DFT results

1. HgAlSF (P3m1): rVV10 (remark: without LO-TO splitting) highest Γ-point phonon frequency 816 cm^-1
2. beryllium (P63/mmc, #194), +3.6% shear deformation between [0001] and [11-20]: PBEsol+D3(BJ) density of states within about 0.2 eV of the Fermi energy 0.068 states/eV per atom, Drude plasma energy ħω_p averaged over directions 5.812 eV, direction-averaged resistivity scaling figure of merit (ρ_0λ) 18.58 10⁻¹⁶ Ω m², E_strained − E_unstrained 5.704 meV atom⁻¹, shear stress σ_s 6.697 GPa
3. HfV2C2 (R-3m, #166): HSE lowest optical phonon frequency at Γ (imaginary shown as negative) 139.1 cm^-1
4. calcium trisulfide (Aea2, #41), (001) biaxial strain, ε = -2.25%: GGA-PBEsol (remark: without LO-TO splitting) highest Γ-point phonon frequency 478 cm^-1
5. BaCd2Sb (P4mm, #99): HSE formation energy per atom -0.43 eV per atom
6. Pt5Ga (P-62m): GGA-PBEsol elastic stiffness c33 339.0 GPa, elastic stiffness c44 35.95 GPa, isotropic Poisson ratio (VRH) 0.410, longitudinal sound velocity v_l (polycrystalline) 4.072 km s⁻¹, isotropic aggregate V_S 1.589 km s⁻¹, Debye temperature Θ_D from the average sound velocity 217.8 K
7. Ta2Pt3 (I4/mmm, #139): PET-OMat-S (machine-learned potential) (remark: without LO-TO splitting) highest Γ-point phonon frequency 173 cm^-1
8. MoV2B6 (P6/mmm): GGA-PBEsol formation energy per atom -0.64 eV per atom
9. Ba3PtAu2As3 (R32, #155): PET-MAD-S 1.6 (machine-learned potential) isotropic aggregate V_S 1.916 km s⁻¹, Debye temperature Θ_D from the average sound velocity 211.5 K
10. Sc2GeSe (R-3m, #166): r²SCAN formation energy per atom -1.44 eV per atom
11. V4PdZn (P4/mmm, #123), lattice fixed to that of V4NiZn: HSE density of states within about 0.2 eV of the Fermi energy 0.642 states/eV per atom
12. Cd2Zn3SeTe4 (R3m, #160): Stillinger-Weber (force field) lowest optical phonon frequency at Γ (imaginary shown as negative) 31.77 cm^-1
13. K2TeBr4I2 (I4/m, #87): GGA-PBEsol total (electronic + ionic) dielectric constant 10.0
14. TaV3CN3 (P4mm), on the lattice of TaNb3CN3: LDA density of states within about 0.2 eV of the Fermi energy 0.824 states/eV per atom, degree of spin polarisation around E_F 8.01 %, maximum atom-resolved spin moment 1.231 Bohr magnetons
15. HfNb2N (P4/nmm, #129), (001) biaxial strain, ε = +3%: r²SCAN (remark: doubtful: the average over energy may be far from the value at the Fermi level itself, and can even change the other way) density of states within about 0.2 eV of the Fermi energy 0.629 states/eV per atom
16. CuAgSO4 (I-4, #82): MACE-MPA-0 (machine-learned potential) average volume per atom 14.3 Å³ per atom